{"formula": "isolated slab with 6 metal-atom layers built from bulk ferroelectric Pca21 ZrO2 in the (001) orientation", "case": "in-plane lattice biaxially strained by +3%, c is the polar axis, negative face decorated with H⁺ and positive face with OH⁻, each at 1 per 28 Å²", "xc": "PBEsol on r2SCAN+rVV10 geometries", "remark": "not checked against measurements; includes the effect of the field from its faces' net charge", "excess energy per surface area (mean of both faces, relative to the equally strained crystal and free H2O at 0 K) [J/m²]": 1.114, "energy relative to the bulk monoclinic (P21/c) phase without strain and free H2O at 0 K [meV per cation]": 466.6}
{"formula": "Ti", "sg": "P63/mmc", "case": "solute Ag atoms", "xc": "optB86b-vdW on r2SCAN geometries", "remark": "the same calculation in r2SCAN missed its lab check on differences between solutes", "equilibrium activation enthalpy of vacancy-assisted diffusion, with its most stable site as the zero of energy [eV]": 2.73}
{"formula": "dissociation of adsorbed CH3CH into adsorbed CH2CH and H on Mo(111)", "xc": "rev-vdW-DF2", "remark": "this method missed its lab check", "barrier height from the adsorbed reactant to the transition state [eV]": 0.22}
{"formula": "sublimation 1/2 Al2(C7H10NO)2(Me)4(s) → AlC9H16NO(g) (C7H10NO has SMILES [O-]N=C1CC2CCC1C2)", "case": "molecular solid, C2/c, 2 f.u. per primitive cell", "xc": "PBE0-D4//rev-vdW-DF2", "remark": "the same calculation in rev-vdW-DF2 missed its lab check on differences between like compounds", "sublimation energy excluding zero-point and thermal contributions [kJ/mol]": 172.3, "estimated sublimation enthalpy ΔH_sub at 298 K (static ΔE_sub − 2RT) [kJ/mol]": 167.4}